Compound	Symmetry	lab value	Method	Energy of formation [eV per atom]
Ca1 Cd1 Cs4 Se4	I-4	-	r2SCAN+rVV10	-1.4
As4 Ni3 Th3	I-43d	-	r2SCAN+rVV10	-1.2
Co1 Ni1 Pd2 Sn4	P2/m	-	r²SCAN	-0.2
Th(PO4)I	P21/c	-	r2SCAN+rVV10	-2.9
vanadium monoxide	Amm2	VO (face-centred cubic, Fm-3m): formation enthalpy = -431.8 kJ/mol (298 K)	r²SCAN	-2.2
Heusler LuCu$_{2}$In	-	-	r²SCAN	-0.3
Ti3Ni3Si2B	P-62m	-	r²SCAN	-0.7
ordered CsBa$_{0.5}$Sr$_{0.5}$Cl$_{3}$	Fm-3m	-	r²SCAN	-2.6